| Formula | Case | Theory | Remark | ⁷¹Ga C_Q [MHz] | EFG asymmetry parameter η |
|---|---|---|---|---|---|
| amorphous Ga-Zn oxide (Ga:Zn = 1:1) | Ga atom (neighbours O at 1.77, 1.82 and 1.88 Å; H at 1.60 Å; nearest metal Zn at 2.93 Å; 1.59 Å from the defect) at an O vacancy holding one H (charge +1; as H on metal; the missing O was bonded to 2 Ga and 1 Zn; nearest metals Ga at 1.6 Å, Ga at 2.0 Å, Zn at 2.5 Å, Zn at 3.1 Å and Zn at 3.3 Å) | HSE06 on r²SCAN geometries | such values missed their lab check; a learned potential made the glass; the sign means little, as η is near 1 | -13.6 | 0.91 |